DFT results

At the DFT (r2SCAN) level, diffusion of interstitial phosphorus in niobium disilicide (NbSi2) in P6222 (on the way P takes a site of Si and pushes that atom out, at the highest saddle for diffusion in three dimensions, P next to 4 Si and 4 Nb, host Si displaced off the lattice sites) shows a P Bader charge of -1.90 e and a volume of the P atom's Bader basin of 16.8 Å³.

At the DFT (r2SCAN) level, substitutional P on the W site in amorphous W2C (mean over sites) (remark: a learned potential made the glass) shows a net Bader charge of P of -0.60 e, a V_B(P) of 14.7 Å³, a local magnetic moment of P of 0 μ_B and a shortest P–X distance (X = any atom) of 2.26 angstrom.

According to DFT (r2SCAN), a P_Si-V_Si pair in zircon (ZrSiO4) (charge -3, atom: P with 4 O at 1.53 to 1.55 Å, part of the defect) has a ground-state partial charge on phosphorus from Bader analysis of 3.75 e.

At the DFT (r2SCAN) level, Al on Si's site next to P on Si's site in 4H-SiC in P63mc (4H polytype, charge 0, on the Si site with 4 C at 1.88 to 1.89 Å, atom: P with 4 C at 1.77 to 1.83 Å, part of the defect) shows a ground-state partial charge on phosphorus from Bader analysis of 2.36 e.

At the r²SCAN on r²SCAN+rVV10 geometries level, a P atom (bonded to 3 H, and to Hf of the surface) of intact adsorbed PH3 on hydroxylated (001) surface of monoclinic HfO2 with 7.6 bridging OH groups per nm² (coverage 0.95 per nm²) shows an initial-state Bader charge of P (no core hole) of 1.46 e, a Q_Bader of P (final state, incl. core-hole charge) of 0.32 e and a screening electrons gained by the adsorbate with the core hole (Bader count, which overstates charge transfer) of 0.18.

At the DFT (r2SCAN) level, Cl on P's site in zinc-blende GaP in F-43m (charge 0, atom: P with 4 Ga at 2.37 to 2.66 Å, 3.7 Å from the defect) shows a ground-state partial charge on phosphorus from Bader analysis of -0.78 e and a P Bader charge variation ΔQ with respect to the perfect lattice of 0.02 e.

At the DFT (r2SCAN) level, a P_In-V_In pair in indium(III) phosphide (InP) (charge -1) shows a Bader charge of one P atom 1.1 Å from the defect center of -0.36 e, a Bader charge of one P atom 2.1 Å from the defect center of 0.04 e, an average Bader charge of 2 P atoms 3.0 Å from the defect center of -0.65 e, an average Bader charge of 2 P atoms 3.1 Å from the defect center of -0.56 e, an average Bader charge of 2 In atoms 3.4 Å from the defect center of 0.81 e and an average Bader charge of 2 In atoms 3.5 Å from the defect center of 0.79 e.